Computed values

We ran r2SCAN+SOC on a $\mathrm{Au_{Zn}}$ center in La$_{4}$Ag$_{3}$Zn intermetallic [P4/mmm, tetragonal] (site fraction 1/4) and found that its density of electronic states g(E) within roughly 0.4 eV on either side of the Fermi level is 0.967 states/eV per atom.

We ran WC on Fe$_{4}$PdPtB$_{4}$ (iron palladium platinum boride) [P4/m, tetragonal] and found that its density of electronic states g(E) within roughly 0.4 eV on either side of the Fermi level is 0.732 states/eV per atom, its spin polarization near the Fermi level is -29.82 % and its maximum site-projected spin moment is 2.028 Bohr magnetons.

We ran PBEsol on AsNiPZr$_{2}$ [P6$_{3}$/mmc, hexagonal] and found that its density of electronic states g(E) within roughly 0.4 eV on either side of the Fermi level is 0.263 states/eV per atom.

When HfTaN$_{2}$ (hafnium tantalum nitride) [P$\bar{3}$m1, trigonal] is calculated with AM05, the density of electronic states g(E) within roughly 0.4 eV on either side of the Fermi level is 0.422 states/eV per atom.

We ran HSE06 on a neutral Co vacancy (site 6 of 7) in Co7NiB8 [Pm] (32-atom cell) and found that its density of electronic states g(E) within roughly 0.4 eV on either side of the Fermi level is 0.208 states/eV per atom.

We ran HSE06+D3(BJ) on Sb substituting for Te (site 1 of 4) in HfZr2Se2Te4 [P1] (1 in 16) and found that its density of electronic states g(E) within roughly 0.4 eV on either side of the Fermi level is 0.146 states/eV per atom.

We ran r2SCAN+SOC on a $\mathrm{Ge_{Al}}$ center (next to 8 Al and 4 Cu) in CuAl$_{7}$ intermetallic [Cm, monoclinic] (site fraction 1/42) and found that its density of electronic states g(E) within roughly 0.4 eV on either side of the Fermi level is 0.333 states/eV per atom.

When a $\mathrm{Ge_{Al}}$ center (site 1 of 5) in Ti$_{3}$Ru$_{8}$Al$_{5}$ intermetallic [I4mm, tetragonal] (site fraction 1/10) is calculated with PBEsol, the density of electronic states g(E) within roughly 0.4 eV on either side of the Fermi level is 0.646 states/eV per atom.

We ran r2SCAN on a $\mathrm{V_{Ir}}^{×}$ center (site 2 of 3) in Sc$_{2}$Ir$_{5}$B$_{4}$ (scandium iridium boride) [Fmmm, orthorhombic] (33 atoms/cell) and found that its density of electronic states g(E) within roughly 0.4 eV on either side of the Fermi level is 0.349 states/eV per atom.

We ran PBEsol on a $\mathrm{Ca_{Sr}}$ center in SrCu$_{2}$O$_{3}$ (strontium copper oxide) [Pmmn, orthorhombic] (site fraction 1/8) and found that its density of electronic states g(E) within roughly 0.4 eV on either side of the Fermi level is 0.301 states/eV per atom.

When W$_{4}$Mo intermetallic [I4/m, tetragonal] is calculated with r2SCAN+rVV10, the density of electronic states g(E) within roughly 0.4 eV on either side of the Fermi level is 0.473 states/eV per atom.

We ran BEEF-vdW on F$_{2}$OPu$_{2}$S [P$\bar{4}$m2, tetragonal] (remark: doubtful) and found that its density of electronic states g(E) within roughly 0.4 eV on either side of the Fermi level is 1.305 states/eV per atom and its spin polarization near the Fermi level is 100 %.

When MgRuO$_{4}$ (magnesium ruthenium oxide) [P2$_{1}$/c, monoclinic] is calculated with MS0, the density of electronic states g(E) within roughly 0.4 eV on either side of the Fermi level is 0.620 states/eV per atom.

We ran PBEsol on a $\mathrm{W_{Ta}}$ center in TaNi$_{2}$Al$_{5}$ intermetallic [I4/mmm, tetragonal] (site fraction 1/5) and found that its density of electronic states g(E) within roughly 0.4 eV on either side of the Fermi level is 0.360 states/eV per atom.

When Ba$_{3}$MgO (barium magnesium oxide) [Pm$\bar{3}$m, cubic] is calculated with r2SCAN, the density of electronic states g(E) within roughly 0.4 eV on either side of the Fermi level is 0.867 states/eV per atom.

We ran LDA on A15 GeMo$_{3}$ [Pm$\bar{3}$n, cubic] and found that its density of electronic states g(E) within roughly 0.4 eV on either side of the Fermi level is 0.507 states/eV per atom.

We ran r2SCAN on a $\mathrm{V_{Ga}}^{×}$ center (8-fold site) in SrCo$_{2}$Ga$_{5}$ intermetallic [Immm, orthorhombic] (32 atoms/cell) and found that its density of electronic states g(E) within roughly 0.4 eV on either side of the Fermi level is 0.605 states/eV per atom.

We ran HSE06 on Ba8CuGa2 [C2/m] and found that its density of electronic states g(E) within roughly 0.4 eV on either side of the Fermi level is 0.839 states/eV per atom.

We ran r2SCAN on Au$_{2}$Cu$_{3}$InSn$_{6}$ intermetallic [P$\bar{3}$m1, trigonal] and found that its density of electronic states g(E) within roughly 0.4 eV on either side of the Fermi level is 0.384 states/eV per atom.

We ran HSE06 on Ca$_{4}$Ag$_{16}$BiSb$_{3}$ (calcium silver bismuth antimonide) [P$\bar{4}$3m, cubic] and found that its density of electronic states g(E) within roughly 0.4 eV on either side of the Fermi level is 0.323 states/eV per atom and its enthalpy of mixing ΔH$_{mix}$ from the F$\bar{4}$3m end members CaAg$_{4}$Bi and CaAg$_{4}$Sb is -0.952 meV atom⁻¹.

When a $\mathrm{Ti_{Au}}^{×}$ center in TiPtAu intermetallic [I4mm, tetragonal] (27 atoms/cell) is calculated with v2-sregTM, the density of electronic states g(E) within roughly 0.4 eV on either side of the Fermi level is 0.683 states/eV per atom.

We ran PBEsol on Ba$_{2}$Pt$_{6}$GaAs (barium platinum gallium arsenide) [R$\bar{3}$m, rhombohedral] and found that its density of electronic states g(E) within roughly 0.4 eV on either side of the Fermi level is 0.404 states/eV per atom.

When a $\mathrm{Au_{As}}$ center in AsCu$_{3}$S$_{4}$ [P$\bar{4}$3m, cubic] (site fraction 1/4) is calculated with HSE06, the density of electronic states g(E) within roughly 0.4 eV on either side of the Fermi level is 0.304 states/eV per atom.

We ran HSE06 on Y$_{2}$MnNi$_{4}$P$_{3}$ (yttrium manganese nickel phosphide) [P$\bar{4}$m2, tetragonal] and found that its density of electronic states g(E) within roughly 0.4 eV on either side of the Fermi level is 0.357 states/eV per atom, its spin polarization near the Fermi level is 0.67 % and its maximum site-projected spin moment is 4.014 Bohr magnetons.

We ran HSE12 on Sc$_{5}$RuAu$_{4}$ intermetallic [P4/mmm, tetragonal] and found that its density of electronic states g(E) within roughly 0.4 eV on either side of the Fermi level is 0.429 states/eV per atom.

When a neutral Si vacancy (site 3 of 4) in Ge7Si4C [Cm] (36-atom cell) is calculated with GFN1-xTB (tight binding) (remark: doubtful: the cells may differ in a second way, such as a distortion that only some of them made, so their differences needn't come from the stated change), the density of electronic states g(E) within roughly 0.4 eV on either side of the Fermi level is 0.307 states/eV per atom.

We ran r2SCAN on CaYSe2 [R-3m] and found that its density of electronic states g(E) within roughly 0.4 eV on either side of the Fermi level is 0.364 states/eV per atom.

We ran r2SCAN on a $\mathrm{V_{Ga}}^{×}$ center (site 1 of 3) in ZrCu$_{6}$Ga$_{6}$ intermetallic [C2/m, monoclinic] (26 atoms/cell) and found that its density of electronic states g(E) within roughly 0.4 eV on either side of the Fermi level is 0.335 states/eV per atom.

When a $\mathrm{Hg_{Al}}$ center in Al$_{2}$C (aluminum carbide) [P6$_{3}$/mmc, hexagonal] (site fraction 1/36) is calculated with HSE06, the density of electronic states g(E) within roughly 0.4 eV on either side of the Fermi level is 0.075 states/eV per atom.

When a $\mathrm{Sr_{i}}^{×}$ center in Sr$_{5}$InGa$_{5}$ intermetallic [P$\bar{6}$m2, hexagonal] (33 atoms/cell) is calculated with HISS, the density of electronic states g(E) within roughly 0.4 eV on either side of the Fermi level is 0.383 states/eV per atom.

We ran r2SCAN on a neutral Hf vacancy in HfRh2Ga [P4/mmm] (32-atom cell) and found that its density of electronic states g(E) within roughly 0.4 eV on either side of the Fermi level is 0.318 states/eV per atom.

We ran HISS on Ti$_{4}$InBiN$_{2}$ (titanium indium bismuth nitride) [P$\bar{6}$m2, hexagonal] and found that its density of electronic states g(E) within roughly 0.4 eV on either side of the Fermi level is 0.446 states/eV per atom.